Computed values

formula	space group	case	method	remark	⟨v$_{F}$⟩ [×10⁵ m/s]
BaPtSi$_{3}$	I4mm	r2SCAN structure	LAK	-	7.39
ScAu4	I4/m	r2SCAN structure	GGA-PBEsol	-	7.29
ZrNiH	Cmcm	r2SCAN structure, axes a < c < b	LAK	-	4.77
TaIrTe$_{4}$	Pmn2$_{1}$	r2SCAN structure, axes a < b < c	GGA-PBEsol	without dispersion, so weakly bound layers or chains may lie too far apart; its Fermi surface is small, so slight doping could change this greatly	2.48
BaAu$_{2}$Sb$_{2}$	P2$_{1}$/m	r2SCAN structure, axes b < a < c	r²SCAN	without dispersion, so weakly bound layers or chains may lie too far apart	7.30
β1-Mg$_{3}$In	-	r2SCAN structure	GGA-PBEsol	-	9.43
LuNi$_{4}$B	P6/mmm	r2SCAN structure	LAK	-	4.34
LaRh$_{6}$Ge$_{4}$	P$\bar{6}$m2	r2SCAN structure	GGA-PBEsol	-	4.24
SrRu$_{2}$P$_{2}$	I4/mmm	r2SCAN structure	r²SCAN	-	6.01
Sb	Pm-3m	r2SCAN structure	GGA-PBEsol	without dispersion, so weakly bound layers or chains may lie too far apart; the lattice has imaginary phonons at 295 K in one or more functionals	16.3
low-temperature LaIr$_{2}$Si$_{2}$	-	r2SCAN structure	r2SCAN+SOC	-	6.29
La$_{2}$CCl	R$\bar{3}$m	r2SCAN structure	r²SCAN	-	5.37
YB$_{6}$	Pm$\bar{3}$m	r2SCAN structure	LAK	-	10.8
LaNiPO	P4/nmm	r2SCAN structure	HSE	-	7.28
orthorhombic PtSi	-	r2SCAN structure, axes b < a < c	r2SCAN+SOC	the lattice has imaginary phonons at 295 K in one or more functionals	7.73
BaSi	Cmcm	r2SCAN structure, axes c < a < b	HSE	-	5.00
Sc3PbC	Pm-3m	r2SCAN structure	LAK	-	3.57
YRuGa$_{3}$	Pm$\bar{3}$m	r2SCAN structure	LAK	-	5.16
YZn3	Pnma	r2SCAN structure, axes b < a < c	LAK	-	5.23
BaTiSe$_{3}$	P6$_{3}$/mmc	r2SCAN structure	GGA-PBEsol	without dispersion, so weakly bound layers or chains may lie too far apart	3.55
T2-Mo$_{5}$SiB$_{2}$	-	r2SCAN structure	LAK	-	4.77
Zr3Al2	P42/mnm	r2SCAN structure	LAK	-	2.51
Rh$_{3}$Se$_{8}$	R$\bar{3}$	r2SCAN structure	r²SCAN	-	4.15
RhSn4	I41/acd	r2SCAN structure	LAK	-	7.46
CaCu5-type SrCu5	P6/mmm	r2SCAN structure	r²SCAN	-	7.51
Cu$_{2}$HfIn	Fm$\bar{3}$m	r2SCAN structure	HSE	-	9.11
SrIn$_{2}$	P6$_{3}$/mmc	r2SCAN structure	HSE	-	6.11
LaPd2Ga2	P4/nmm	r2SCAN structure	HSE	a lower, magnetic state may exist	5.95
Mg3Sn	P63/mmc	r2SCAN structure	r2SCAN+SOC	-	8.89
Cu2Cd Laves phase	P63/mmc	r2SCAN structure	LAK	-	9.28
Rh	Fm-3m	r2SCAN structure	r²SCAN	-	6.99
SnNbS$_{2}$	P6$_{3}$/mmc	r2SCAN structure	r²SCAN	-	9.00